First-principles data

crystal, space group, case, method, result, experiment
potassium orthogermanate (K4GeO4), I-42m, -, r2SCAN, formation energy per atom -1.72 eV/atom, -
Zn2SbBF4, P212121, -, "an independent-particle absorption spectrum (r2SCAN+rVV10, shifted to HSE06's gap)", birefringence value (Δn) at λ = 589 nm 0.238; refractive index n (λ = 589 nm) 2.16; computed offset of the absorption edge above E_g 0.22 eV, -
KAuS2, C2/m, "gap: HSE06, wavelength: 450, thickness: 500", r2SCAN+rVV10, computed Kane parameter E_p for the transition across the lowest direct bandgap 0.04 eV, -
B1 lanthanum monoselenide, -, -, "phonons alone in PBEsol, at 300 K", electron λ_mfp(300 K) 7.2 nm, -
NbSe2I2, P-1, -, r2SCAN+rVV10, lowest optical phonon frequency at Γ 52 cm⁻¹; maximum phonon frequency ω_max at Γ (with NAC) 340 cm⁻¹, -
TlAg2AlTe4, I-4, -, r2SCAN+rVV10, density 6.14 g cm⁻³; energy relative to competing phases 50 meV per atom; cohesive energy 3.06 eV/atom, -
CsCl-type HgLi, Pm-3m, -, r2SCAN, formation energy per atom -0.38 eV/atom, formation enthalpy = -88 kJ/mol
calcium magnesium silicide (Ca2Mg5Si4), Immm, -, r2SCAN, average volume per atom 21.2 A^3/atom, -